DFT results

We ran r2SCAN on a Mo-on-Si substitution in 4H-SiC (P6_3mc, no. 186) (4H polytype, quasi-cubic silicon site, q = +1, 1 unpaired spin) (remark: rough, as its electronic state depends on the k-points) and found that its Mo displacement from the ideal lattice site is 0.07 angstrom.